{"formula": "the aqueous cleavage of the Hf-O bond of Hf(OH)3-OHf(OH)3 (a cluster model of HfO2) by HO2⁻ (keeping its O-O bond)", "case": "3 further explicit waters, etchant at 1 mol/L, a path on which the metal first binds the new group", "xc": "LC-ωPBE-D3(BJ)/SMD//B3LYP-D4", "remark": "this method missed its lab check; in ωB97M-V/SMD it lies below a neighboring minimum, so is no barrier from that side; includes the metal's uptake of water; the metal may hold too few waters; forms with a further bridge, which can be much lower, were left out", "free energy of the H-transfer transition state TS3 relative to the isolated reactants at 25 °C [kJ mol⁻¹]": -150.6}